formula	space group	theory	result
CaGeN2	I-42d	r²SCAN	rigidity modulus 54.8 GPa; Young's modulus 144 GPa
Ti4Ta2O13	P2/m	r²SCAN	mass per unit volume 5.24 g/cm3; cohesive energy 6.99 eV/atom
HgTi2OTe2	P4/mmm, #123	r²SCAN	mass per unit volume 6.31 g/cm3; E_compound − E_competing phases 24 meV per atom; cohesive energy 4.23 eV/atom; density of states at the Fermi energy 0.03 per eV per atom
GaZrCl	P4/nmm, #129	r²SCAN	ΔE_f -1.01 eV/atom
rutile niobium dioxide	-	r²SCAN	net magnetization 0.00 μ_B/atom
Y2Cu2O5	Pna21, #33	HSE06	calculated band gap 3.60 eV
(101) strontium indate surface	Pnma, #62	r²SCAN	surface formation energy 1.37 J/m^2
Zr2AlSi	Amm2, #38	RPA on RPBE's orbitals, for r²SCAN's lowest face	surface energy in the random phase approximation 1.97 J/m^2